Within LDA on r2SCAN+rVV10 geometries, a shorted capacitor of wurtzite Al0.67Sc0.33N (0001) between Mo(110) electrodes (8 cation planes thick, ordered alloy with zigzag chains of the rarer cation, bcc Mo strained to fit the film, abrupt single-domain model, with Al in place of the metal of the electrode's first plane at its top interface, polarized away from the top interface) (remark: not checked against measurements; an electrode reconstructed) is found to have a top-interface electron Schottky barrier shift with respect to the unmodified interface of -0.32 eV.